formula & symmetry & system & method & remark & result \\
\hline
MgMoN2 & P63/mmc & Y substituting for Mg, 1 in 8 & MS0 & doubtful & computed largest E$_g$ near the Fermi energy 0.539 eV \\
Ruddlesden-Popper Ba$_2$SnO$_4$ (1 0 0) surface & - & 6.2 Å thick film & HSE12 & - & ionisation energy 4.97 eV \\